low-density amorphous structure of InGaZnO4 at 5.53 grams per cubic centimetre, O atom (bonded to 2 Ga and 1 Zn at 1.87 to 2.03 Å), pristine structure from quench run 3
functional: r2SCAN with semicore states
remark: such values missed their lab check; a learned potential made the glass
¹⁷O QCC (C_Q): 4.40 MHz